Calculated properties

CaO (Fm-3m, #225), in tension along [100], other stresses relaxed | DFT (r2SCAN) (remark: past the first instability in r2SCAN) | d(Ca–O) of the most stretched bond at tensile strain ε = 10%: 2.635 Å | d(Ca–O) of the most stretched bond at tensile strain ε = 12.5%: 2.695 Å | d(Ca–O) of the most stretched bond at tensile strain ε = 15%: 2.755 Å | d(Ca–O) of the most stretched bond at tensile strain ε = 17.5%: 2.815 Å | d(Ca–O) of the most stretched bond at tensile strain ε = 20%: 2.875 Å | d(Ca–O) of the most stretched bond at tensile strain ε = 22.5%: 2.935 Å